Simulation summary

[AMSET without the carriers' screening of phonons (r2SCAN's bands fitted to HSE06's, with spin-orbit coupling)] In3AlP4 (P-43m): mobility of holes at 900 K by AMSET = 22 cm²/(V s), peak power factor with holes at 900 K by AMSET = 51.6 μW/(cm K²), Seebeck coefficient with 10¹⁹ holes per cm³ at 900 K by AMSET = 523 μV/K, peak figure of merit with holes at 900 K for an assumed lattice = 1.83, mobility of holes at 900 K by AMSET along the second-best axis = 22 cm²/(V s), rate at which polar phonons scatter holes in the pure crystal at 900 K = 108.2 per ps
[AMSET without the carriers' screening of phonons (r2SCAN's bands fitted to HSE06's, with spin-orbit coupling)] TlTeI₃ (P2₁/c), temperature: 900, bands: hse06, carriers: holes, doping: 19: mobility of holes at 900 K by AMSET = 1 cm²/(V s), mobility of holes at 900 K by AMSET along the second-best axis = 0.0 cm²/(V s), share of polar phonons in the pure crystal's scattering of holes at 900 K = 92 %, rate at which polar phonons scatter holes in the pure crystal at 900 K = 1037.1 per ps, mobility with 10¹⁹ holes per cm³ at 900 K by AMSET = 1 cm²/(V s), conductivity with 10¹⁹ holes per cm³ at 900 K by AMSET = 1 S/cm
[AMSET without the carriers' screening of phonons (r2SCAN's bands fitted to HSE06's, with spin-orbit coupling)] Mg2ZnAs2 (P3m1), temperature: 900, bands: hse06, carriers: holes, doping: 19: mobility of holes at 900 K by AMSET = 10 cm²/(V s), mobility of holes at 900 K by AMSET along the second-best axis = 7 cm²/(V s), share of polar phonons in the pure crystal's scattering of holes at 900 K = 93 %, rate at which polar phonons scatter holes in the pure crystal at 900 K = 251.7 per ps, mobility with 10¹⁹ holes per cm³ at 900 K by AMSET = 9 cm²/(V s), conductivity with 10¹⁹ holes per cm³ at 900 K by AMSET = 15 S/cm
[AMSET without the carriers' screening of phonons (r2SCAN's bands fitted to HSE06's, with spin-orbit coupling)] antimony(III) sulfide (Pnma): mobility of holes at 900 K by AMSET = 4 cm²/(V s), peak power factor with holes at 900 K by AMSET = 4.5 μW/(cm K²), Seebeck coefficient with 10¹⁹ holes per cm³ at 900 K by AMSET = 431 μV/K, peak figure of merit with holes at 900 K for an assumed lattice = 0.29, mobility of holes at 900 K by AMSET along the second-best axis = 3 cm²/(V s), rate at which polar phonons scatter holes in the pure crystal at 900 K = 445.9 per ps
[AMSET without the carriers' screening of phonons (r2SCAN's bands fitted to HSE06's, with spin-orbit coupling)] Mg₂AsN₃ (Cmc2₁): mobility of holes at 900 K by AMSET = 2 cm²/(V s), peak power factor with holes at 900 K by AMSET = 7.5 μW/(cm K²), Seebeck coefficient with 10¹⁹ holes per cm³ at 900 K by AMSET = 566 μV/K, peak figure of merit with holes at 900 K for an assumed lattice = 0.55, mobility of holes at 900 K by AMSET along the second-best axis = 1 cm²/(V s), rate at which polar phonons scatter holes in the pure crystal at 900 K = 381.9 per ps
[AMSET without the carriers' screening of phonons (r2SCAN's bands fitted to HSE06's, with spin-orbit coupling)] Zn2TeS (Cm): mobility of holes at 900 K by AMSET = 11 cm²/(V s), peak power factor with holes at 900 K by AMSET = 11.9 μW/(cm K²), Seebeck coefficient with 10¹⁹ holes per cm³ at 900 K by AMSET = 451 μV/K, peak figure of merit with holes at 900 K for an assumed lattice = 0.75, mobility of holes at 900 K by AMSET along the second-best axis = 3 cm²/(V s), rate at which polar phonons scatter holes in the pure crystal at 900 K = 240.6 per ps
[AMSET without the carriers' screening of phonons (r2SCAN's bands fitted to HSE06's, with spin-orbit coupling)] ZrSnO₃ (R-3): mobility of holes at 900 K by AMSET = 7 cm²/(V s), peak power factor with holes at 900 K by AMSET = 2.4 μW/(cm K²), Seebeck coefficient with 10¹⁹ holes per cm³ at 900 K by AMSET = 335 μV/K, peak figure of merit with holes at 900 K for an assumed lattice = 0.18, mobility of holes at 900 K by AMSET along the second-best axis = 8 cm²/(V s), rate at which polar phonons scatter holes in the pure crystal at 900 K = 395.2 per ps
[AMSET without the carriers' screening of phonons (r2SCAN's bands fitted to HSE06's, with spin-orbit coupling)] NbI₂Cl₂ (Immm): mobility of holes at 900 K by AMSET = 0.0 cm²/(V s), peak power factor with holes at 900 K by AMSET = 2.5 μW/(cm K²), Seebeck coefficient with 10¹⁹ holes per cm³ at 900 K by AMSET = 622 μV/K, peak figure of merit with holes at 900 K for an assumed lattice = 0.21, mobility of holes at 900 K by AMSET along the second-best axis = 0.0 cm²/(V s), rate at which polar phonons scatter holes in the pure crystal at 900 K = 720.9 per ps